1. PbFCl-type CaHCl (space group P4/nmm): r2SCAN+rVV10 density 2.59 g/cm^3, energy relative to competing phases -42 meV/atom, E_coh 3.76 eV atom⁻¹; vs observed: density = 2.45 g/cm³ (PbClF type, 298 K)
2. PtLa(111) surface (space group Cmcm, No. 63): r2SCAN+rVV10 electron work function 3.03 eV
3. Al₂In₂ZnO₇(101̄1) surface (space group R3m, No. 160): r2SCAN (remark: may be polar) surface energy per unit area 1.27 J/m²
4. matlockite (PbClF) (space group P4/nmm, No. 129): a fit to the RPA's screening (on r2SCAN's bands) inverse range of the dielectric screening 1.30 Å⁻¹
5. rock-salt CaO (space group Fm-3m): HSE06 computed minimum direct band gap 5.73 eV; vs observed: smallest direct gap = 6.88 eV (NaCl type, single crystal, 2 K, direct gap at X point)
6. ErPd2Si2 (space group I4/mmm), (103) surface: RPBE adsorption energy of atomic nitrogen at the GGA-RPBE level -1.17 eV
7. HfO2: polar orthorhombic HfO2 with 1 La, 1 O and 1 Ta added, and 2 Hf removed, in charge state −2, structure 688733: our DFT code (PBEsol) E_rel (start = 0) -0.25 eV
8. GaP:Mg ([Mg] = 1×10¹⁶ cm⁻³, ε = +0.6%): VASP (PBEsol) (remark: the next with an even envelope) energy gap to the next level 31.2 meV
9. demicheleite-(Cl) (BiSCl) (space group Pnma, No. 62): a fit to the RPA's screening (on r2SCAN's bands) inverse range of the dielectric screening 1.23 Å⁻¹
10. Co₃P₄ (space group C2/m, No. 12): r2SCAN volume per atom 12.1 Å^3/atom
11. GeMe3(OMe), 200 °C: B3LYP-D3(BJ) energies with OrbMol vibrations in transition-state theory and a hole-coating simulation log₁₀ of the coated fraction of the slower-reacting surface -6.39
12. Al₄Gd₂La (space group Immm, No. 71): r2SCAN total magnetic moment per atom 2.26 μB per atom
13. YNa₃Br₆ (space group P2₁/c, No. 14): PET-MAD corrected by r2SCAN+rVV10, by classical dynamics (remark: the mean slope of a curved Arrhenius plot) activation energy for Na diffusion with 2% Na vacancies from MD with a DFT-corrected potential 0.76 eV
14. KAlGe (space group P4/nmm), (001) surface: r2SCAN surface energy per unit area 0.10 J/m²
15. MgNaCl₃ (space group R3̄, No. 148): r2SCAN+rVV10 volume per atom 22.3 Å^3/atom
16. OsTi₂(103) surface (space group I4/mmm, No. 139): PBE surface energy per unit area 2.29 J/m²
17. SnSe, doped with 10^18.63 cm⁻³ Na and 10^19.4 cm⁻³ Pb, grown at 290 °C with anion share 1: HSE (33% exact exchange) defect energies in mass action common logarithm of the number of holes per cubic centimeter 18.63, decimal logarithm of the compensation charge density in cm⁻³ 12.77, μ − μ_sat -0.0169 eV
18. Na2HfO3 (space group C2/m): HSE06 volume per atom 12.3 Å^3/atom
19. RhBa₂(010) surface (space group Cmcm, No. 63): PBE surface energy per unit area 0.25 J/m²
20. Al₂CdTe₄ (space group I4̄2m, No. 121): DD-RSH-CAM computed Eg (DD-RSH-CAM) 2.41 eV
21. GaN: GaN with 2 N and 2 H added, in charge state +2, structure 164a70: our DFT code (PBEsol) E_rel (start = 0) -3.46 eV
22. GaAs–GaP alloy (45% GaP) doped with Mg to 10^18.2 cm⁻³ and grown at 850 °C at anion share 0.5: VASP (PBEsol with hybrid band edges) common logarithm of the number of holes per cubic centimeter 18.12, decimal logarithm of the compensation charge density in cm⁻³ 15.66, log10 concentration at the solubility limit (at./cm³) 18.37, μ − μ_sat -0.0737 eV
23. TbNi2B5C (space group Amm2): PBEsol volume per atom 8.8 Å^3/atom
24. TcReV₂ (space group Fm3̄m, No. 225): r2SCAN+rVV10 formation energy per atom -0.44 eV atom⁻¹
25. ScCl₃ (space group R3̄, No. 148): optB86b-vdW total magnetic moment per atom 0.00 μB per atom
26. MgCu₂O₄ (space group P1̄, No. 2): r2SCAN+rVV10 total magnetic moment per atom 0.00 μB per atom
27. alpha-YSF: r2SCAN, with faces that a learned potential relaxed and DFT didn't 5 nm particle formation energy from slabs optimized with a machine learning potential rather than DFT -3.231 eV atom⁻¹
28. ZnO doped to 10^15 cm⁻³ with silver and grown at 800 °C with the anion chemical potential a fraction 1 of the way from the anion-poor to the anion-rich limit: our DFT code (r2SCAN) Fermi energy εF at a temperature of 300 K 0.397 eV, thermal ionisation energy of the acceptor 0.533 eV, log10 concentration at the solubility limit (at./cm³) 18.21, μ − μ_sat -0.749 eV
29. Bi₃Ni₉As₈ (space group R3̄m, No. 166): r2SCAN formation energy per atom -0.21 eV atom⁻¹
30. Sn₁₂Al₄Nb₂₀O (space group P6̄2m, No. 189), nonmagnetic calculation: r2SCAN density 8.30 g/cm^3, E_coh 5.27 eV atom⁻¹, Fermi-level density of states 0.426 per eV per atom
31. Sr₃B₂O₆ (space group R3̄c, No. 167): r2SCAN electronic contribution to the dielectric constant from r2SCAN 2.94
32. LaTi6Rh4 (space group P4/nmm): r2SCAN total magnetic moment per atom 0.00 μB per atom